Within r2SCAN meta-GGA, a dilute solid solution of calcium in Be2Zr (space group P6/mmm) (remark: it replaces Zr; with a chemical potential of 0.0 eV for the replaced atom) is found to have a solution energy E_sol (elemental solute reference) of 1.98 eV.